Computed values

| Compound | Symmetry | Theory | Result |
|---|---|---|---|
| SrPuCl6 | R-3 | r²SCAN+U | shortest Pu–Cl bond length 2.61 angstrom; shortest Sr–Cl bond length 2.91 angstrom |
| Ba2(CN2)Cl2 | C2/m | r²SCAN+rVV10 | shortest C–N bond length 1.23 angstrom; shortest Ba–N bond length 2.77 angstrom; shortest Ba–Cl bond length 3.13 angstrom |
| CuAsCl | R-3m | r²SCAN+rVV10 | shortest Cu–As bond length 2.29 angstrom; shortest Cu–Cl bond length 2.30 angstrom |
| LaCo3B2 | P6/mmm | r2SCAN meta-GGA | shortest Co–B bond length 2.10 angstrom; La–La nearest-neighbor distance 2.94 angstrom |
| Pa2RhC2 | I4/mmm | r2SCAN meta-GGA | shortest Rh–C bond length 2.15 angstrom; shortest Pa–C bond length 2.32 angstrom |
| Y5Co2Ir | I4/mcm | r2SCAN meta-GGA | Co–Co nearest-neighbor distance 2.16 angstrom; shortest Y–Co bond length 2.87 angstrom; shortest Y–Ir bond length 3.02 angstrom |
| AgIn4Ga5 | C2 | r2SCAN meta-GGA | Ga–Ga nearest-neighbor distance 2.66 angstrom; shortest Ag–Ga bond length 2.77 angstrom; shortest In–Ga bond length 2.88 angstrom |
| CsBeVTe3 | P2_1/m | r²SCAN+rVV10 | shortest Be–Te bond length 2.41 angstrom; shortest V–Te bond length 2.65 angstrom; shortest Cs–Te bond length 3.79 angstrom |
| RbNbCl6 | C2/c | r²SCAN+rVV10 | shortest Nb–Cl bond length 2.36 angstrom; shortest Rb–Cl bond length 3.48 angstrom |
| Y2Ag5Al5 | Pmmm | r2SCAN meta-GGA | shortest Ag–Al bond length 2.66 angstrom; shortest Y–Ag bond length 3.04 angstrom |
| KBiIF3 | C2/m | r2SCAN meta-GGA | shortest Bi–F bond length 2.09 angstrom; shortest K–F bond length 2.65 angstrom; shortest I–F bond length 3.50 angstrom |
| CaMn2AsN | Cmcm | r2SCAN meta-GGA | shortest Mn–N bond length 1.87 angstrom; shortest Mn–As bond length 2.52 angstrom; shortest Ca–N bond length 2.64 angstrom |
| Ba2AgSb | Fm-3m | r²SCAN+rVV10 | shortest Ba–Ag bond length 3.58 angstrom; shortest Ba–Sb bond length 3.58 angstrom |
| NH4Al(CO3)(OH)2 | Pnma | r²SCAN+rVV10 | shortest H–O bond length 0.97 angstrom; shortest N–H bond length 1.03 angstrom; shortest C–O bond length 1.27 angstrom; shortest Al–O bond length 1.87 angstrom |
| Y5IrSe4 | I4/mmm | r2SCAN meta-GGA | shortest Y–Ir bond length 2.66 angstrom; shortest Y–Se bond length 2.89 angstrom |
| Mg3Ni2Ge | Fd-3m | r2SCAN meta-GGA | shortest Ni–Ge bond length 2.45 angstrom; shortest Mg–Ni bond length 2.72 angstrom |
| RbYCuBr6 | P1 | r²SCAN+rVV10 | shortest Cu–Br bond length 2.44 angstrom; shortest Y–Br bond length 2.69 angstrom; shortest Rb–Br bond length 3.36 angstrom |
| YCu5In7 | Imm2 | r2SCAN meta-GGA | shortest Cu–In bond length 2.67 angstrom; Cu–Cu nearest-neighbor distance 2.69 angstrom; shortest Y–In bond length 3.13 angstrom |
| Sr4Fe4O11 | Pnnm | r²SCAN+U | shortest Fe–O bond length 1.86 angstrom; shortest Sr–O bond length 2.64 angstrom |
| C11H15BINO4 | P21 | r²SCAN+rVV10 | shortest H–O bond length 1.00 angstrom; shortest H–N bond length 1.03 angstrom; shortest C–H bond length 1.08 angstrom; shortest C–O bond length 1.25 angstrom; shortest B–O bond length 1.37 angstrom; C–C nearest-neighbor distance 1.39 angstrom |
| Ca2Y3Se6 | C2/m | r²SCAN+rVV10 | shortest Y–Se bond length 2.86 angstrom; shortest Ca–Se bond length 2.92 angstrom |
| Na2MgPaS4 | P2/m | r2SCAN meta-GGA | shortest Mg–S bond length 2.66 angstrom; shortest Pa–S bond length 2.68 angstrom; shortest Na–S bond length 2.84 angstrom |
| SrMnF4 | I4/mcm | r²SCAN+U | shortest Mn–F bond length 2.07 angstrom; shortest Sr–F bond length 2.47 angstrom |
| Y2NiCoO6 | R-3 | r²SCAN+U | shortest Co–O bond length 1.88 angstrom; shortest Ni–O bond length 2.00 angstrom; shortest Y–O bond length 2.23 angstrom |
| Ba2AgPuO6 | I4/m | r2SCAN meta-GGA | shortest Pu–O bond length 2.00 angstrom; shortest Ag–O bond length 2.36 angstrom; shortest Ba–O bond length 2.76 angstrom |
| Y5Rh4Sn | P4/mmm | r2SCAN meta-GGA | shortest Y–Rh bond length 2.94 angstrom; shortest Y–Sn bond length 3.37 angstrom |
| Li2AcAlO4 | I-42m | r2SCAN meta-GGA | shortest Al–O bond length 1.78 angstrom; shortest Li–O bond length 2.03 angstrom; shortest Ac–O bond length 2.52 angstrom |
| Na4Dy3TmSe8 | R-3m | r²SCAN+rVV10 | shortest Tm–Se bond length 2.83 angstrom; shortest Dy–Se bond length 2.85 angstrom; shortest Na–Se bond length 2.99 angstrom |
| SrAu2Sb2 | P4/nmm | r²SCAN+rVV10 | shortest Au–Sb bond length 2.64 angstrom; shortest Sr–Au bond length 3.55 angstrom |
| YNbNi2Sn2 | Pmn2_1 | r2SCAN meta-GGA | shortest Nb–Ni bond length 2.42 angstrom; shortest Ni–Sn bond length 2.53 angstrom; shortest Y–Ni bond length 2.72 angstrom |
| NaSn5Br12 | C2/m | r²SCAN+rVV10 | shortest Sn–Br bond length 2.89 angstrom; shortest Na–Br bond length 2.95 angstrom |
| NbAgZn6 | P4/mmm | r2SCAN meta-GGA | shortest Ag–Zn bond length 2.70 angstrom; Zn–Zn nearest-neighbor distance 2.70 angstrom; shortest Nb–Zn bond length 2.73 angstrom |